First-principles data

| formula | symmetry | case | theory | result | lab value |
|---|---|---|---|---|---|
| Sc3As2Se | Immm | - | PBEsol | calculated density 5.10 g/cm³; energy relative to competing phases -3 meV per atom; density of states at the Fermi level 0.29 per eV per atom | - |
| Ti7Pt8InSi8 | F-43m | - | r2SCAN | calculated density 9.03 g/cm³; energy relative to competing phases 58 meV per atom; cohesive energy 5.86 eV atom⁻¹; density of states at the Fermi level 0.49 per eV per atom | - |
| MnPd | P4/mmm | no spin | r2SCAN | calculated density 10.13 g/cm³; cohesive energy 3.05 eV atom⁻¹; density of states at the Fermi level 1.589 per eV per atom | - |
| Al₈ZnNi₁₀Hf | I4/m | - | r2SCAN | calculated density 7.14 g/cm³; energy relative to competing phases 34 meV per atom; cohesive energy 4.75 eV atom⁻¹; density of states at the Fermi level 0.39 per eV per atom | - |
| Ag8In8AsTe7S7At | P1 | - | r2SCAN | calculated density 5.61 g/cm³; energy relative to competing phases 47 meV per atom | - |
| rock-salt MgSe | Fm-3m | - | LDA | calculated density 4.37 g/cm³; energy relative to competing phases -647 meV per atom | density = 4.2 g/cm³ (rock salt) |
| Al₁₂K₃O₄N₁₀ | P4̄2m | - | r2SCAN | calculated density 2.32 g/cm³; energy relative to competing phases 124 meV per atom; cohesive energy 5.39 eV atom⁻¹; density of states at the Fermi level 0.11 per eV per atom | - |
| W₇Cs₁₆O₂₉ | P1 | - | r2SCAN | calculated density 4.91 g/cm³ | - |
| Pd₂₄CuEr₄Na₃O₃₂ | R3 | - | PBEsol | calculated density 8.62 g/cm³; energy relative to competing phases 21 meV per atom; density of states at the Fermi level 0.16 per eV per atom | - |
| Ir₇Sc | Fm3̄m | - | r2SCAN | calculated density 19.86 g/cm³; energy relative to competing phases -60 meV per atom; cohesive energy 7.13 eV atom⁻¹; density of states at the Fermi level 0.62 per eV per atom | - |
| Mn₇WP₁₂O₄₈ | P1 | - | r2SCAN | calculated density 3.63 g/cm³; energy relative to competing phases 51 meV per atom; cohesive energy 5.19 eV atom⁻¹; density of states at the Fermi level 0.31 per eV per atom | - |
| NaBiS2 | Fd-3m | - | r2SCAN | calculated density 5.15 g/cm³; energy relative to competing phases -97 meV per atom | - |
| AlIn₃P₄ | P4̄3m | - | r2SCAN | calculated density 4.23 g/cm³; energy relative to competing phases 9 meV per atom; cohesive energy 3.50 eV atom⁻¹ | - |
| ScCuSb | R3m | - | r2SCAN | calculated density 6.39 g/cm³; cohesive energy 4.20 eV atom⁻¹; density of states at the Fermi level 0.132 per eV per atom | - |
| Al₇Ga₂ | R3̄m | - | r2SCAN | calculated density 3.72 g/cm³; cohesive energy 3.40 eV atom⁻¹; density of states at the Fermi level 0.354 per eV per atom | - |
| YCaBaKTe₄ | P2/m | - | r2SCAN+rVV10 | calculated density 4.68 g/cm³; energy relative to competing phases 18 meV per atom; cohesive energy 4.28 eV atom⁻¹ | - |